First-principles data

We ran DFT-r2SCAN on Ge substituting for Al (next to 8 Al and 4 Cu) in CuAl4 [I4/mmm] (25% Ge) and found that its density of states within about 0.4 eV of the Fermi level is 0.367 states/eV per atom.